Computed values

Q: What does DFT (r2SCAN) give for SnGa2MgN4 [No. 25]?
A: The median energy of optical transitions is 6.762 eV and the total energy with respect to the I-42m-ordered phase is 44.84 meV per atom.